formula	system	functional	remark	stable charge across the gap of β-Ga2O3 [e]
O vacancy near the amorphous Al2O3/β-Ga2O3(-201) interface	z = 3.1 Å into amorphous Al2O3, with z = 0 at interface 1	DFT (r2SCAN)	one site in one model; shallow levels aren't counted; a lower structure may be missing	2